DFT results

Compound & System & Method & Summed spin population Σρ(Al) [electrons] & Summed spin population Σρ(N) [electrons] & Summed spin population Σρ(Re) [electrons] \\
\hline
2H-AlN & Al-site Re, net charge +3, electron spin 1/2, roughly Cs local symmetry & r2SCAN on HSE06 geometries & 0.09 & 0.27 & 0.65 \\